[r2SCAN+D3(BJ)] Sc3VO4Br4 (Fmm2) (remark: doubtful): me* = 4.35 m_e
[DFT (PBEsol)] TaBaNO2 (No. 99): me* = 0.45 m_e